compound; space group; case; theory; remark; result
corundum (alumina); -; vacancy-gallium pair (Vac(O)–Ga(Al)), total magnetic moment 0 μB for q = +2 and 1 μB for q = +1, metastable configuration at q = +1; HSE06; "one charge is never the lowest (negative U); such values missed their lab check"; "emission linewidth at 0 K for electron capture by the +2 charge state 0.73 eV; free-to-bound emission linewidth at 0 K (hole capture in charge state +1) 0.73 eV"
distorted cubic TaN(100) without adsorbates; -; N atom (bonded to 3 Si, and to Ta of the surface) of intact adsorbed trisilylamine, adsorbed at an areal density of 0.65/nm²; RPBE ΔSCF on r2SCAN+rVV10 geometries; "not checked against measurements; the thin slab distorts; the surface is metastable, as it has a lower form; the slab is probably too thin, so it may be 0.4 eV off; at best metastable, as a reacted form is lower; a bond of the surface opens"; EB(N 1s) + Φ(adsorbate-free surface) − EB(N 1s of N bonded to 3 Si in gas-phase SiH3(NSi2H6)) -2.15 eV
zinc-blende ZnS; F-43m; tin substitutional on zinc (Sn(Zn)); r2SCAN with HSE06 band edges; the host's gap may be too narrow; "double donor level (1+/2+) above Ev 1.49 eV; double donor level (1+/2+) below Ec 1.89 eV; donor level (0/1+) above Ev 1.85 eV; donor level (0/1+) below Ec 1.52 eV"
disilicon dinitride oxide; Cmc21; carbon-boron pair (C(N)–B(Si)), charge 0, atom: B with 1 O at 1.51 Å, 2 N at 1.56 to 1.57 Å and 1 C at 1.62 Å, part of the defect; HSE06 ΔSCF on r2SCAN geometries; such values missed their lab check, which had only other elements; B 1s binding energy minus that of boron substituting for silicon in charge state -1 0.26 eV
bixbyite yttrium oxide; -; germanium-aluminum pair (Ge(Y)–Al(Y)), charge -1, C1 symmetry, local vibrational mode: the 2nd highest of 3 found about its light atoms, mainly a stretch of O-Al; HSE06 at r2SCAN's lattice; its lab check passed, but had no case like this; harmonic wavenumber 656 cm-1
bare Ir(111); -; ordered monolayer of the phosphonic acid C6H7O3P (R-PO(OH)2 → RPO3* + H2, R = phenyl), 3.93 molecules per nm², 2 per cell; optB88-vdW on rev-vdW-DF2 geometries; "not checked against measurements; noisy by about 0.05 eV"; work function of the bare surface 5.78 eV
solid Fe(C5H4Br)2 (C5H4Br has SMILES Brc1ccc[cH-]1); -; molecules packed in space group P21, Z(primitive) = 2; r2SCAN-D4//rev-vdW-DF2; the same calculation in rev-vdW-DF2 missed its lab check on differences between like compounds; "static energy of sublimation ΔE_sub, phonons and molecular vibrations excluded 87.6 kJ mol⁻¹; sublimation enthalpy ΔH_sub at 298 K 83.1 kJ mol⁻¹; D4 dispersion correction to the static sublimation energy 54.7 kJ mol⁻¹"
non-crystalline Al2O3 layer over a non-crystalline In3GaZn2O8 underlayer; -; "In atom (bonded to 5 O at 2.06 to 2.34 Å; 5.3 Å from the defect's centre; 7.0 Å into the amorphous In3GaZn2O8 from the other interface) at an O vacancy with added N (charge +4; spin moment 1 μB; 6.9 Å into the amorphous In3GaZn2O8 from the interface) in a stack"; HSE06 ΔSCF; "atoms' shifts narrowly missed their lab check; one small model of the interface; the mean of any spin-split line; includes a wider rearrangement of the stack; an unsure alignment; atoms move off their sites"; In 3d chemical shift relative to the same atom in the absence of the defect 0.98 eV
post-reaction adduct of the vapor-phase protonolysis Hf(N(CH3)2)4 + H2O2 → Hf(N(CH3)2)3(OOH) + HN(CH3)2; -; spin singlet; r2SCAN-D4//ωB97X-D3(BJ); not checked against measurements; ΔH_298 with respect to the isolated reactants -156.1 kJ mol⁻¹
W(110), with half a layer of O in threefold hollows (2×1); -; "C atom (in C6H18HfN3; bonded to 3 H and N; one of 6 alike) of the adsorbed product of the step Hf(NMe2)4 → Hf(NMe2)3* + NMe2*, coverage 0.88 per nm²"; RPBE ΔSCF on r2SCAN+rVV10 geometries; "not checked against measurements; the product may have lower forms"; core-level C 1s binding-energy shift (relative to C bonded to 3 H and N in gaseous Hf(NMe2)4, a mean over 8 such atoms, after adding the adsorbate-free surface's work function) -0.64 eV
anatase (titanium dioxide); -; nitrogen-nitrogen pair (N(O)–N(O)), charge +1, spin 1/2, about Cs symmetry, nucleus: Ti with 4 O at 1.88 to 1.93 Å and 2 N at 1.93 to 2.09 Å, 2.09 Å from the atom with the most spin; HSE06; this charge is never the stable one; "integrated spin magnetization in the atom's Voronoi volume 0.030 electrons; l = 1 component of the spin population in the atom's PAW sphere -0.001 electrons; integrated d spin density inside the atomic PAW sphere 0.027 electrons"
aminated monoclinic HfO2(001), with 3.8 bridging NH2 and 3.8 bridging OH per nm², then modified (NH2 replaced by Cl: 3.8 per nm²); -; recoil ejection of HfCl from the surface, kick along the outward normal to the group HfCl as a whole with ligands that it shared with its neighbours, which has 5 Hf-O and 1 Cl-Hf bonds to the surface and whose Hf lies 2.26 Å below the highest atom, 1.06 nm² cell at 0 K; r2SCAN molecular dynamics; "not checked against measurements; may be off, as the trajectory didn't conserve energy well"; outward translational energy of desorbed HfClO(OH) (estimated, 14.53 eV recoil) 0.80 eV